First-principles data

According to r2SCAN+DMFT on the frontier bands at 600 K, paramagnetic, MgVO3 (space group Pnma, #62) (bands: r2scan, kelvin: 600) has a long-lived local moment along one axis from paramagnetic DMFT on the frontier bands of 1 μB.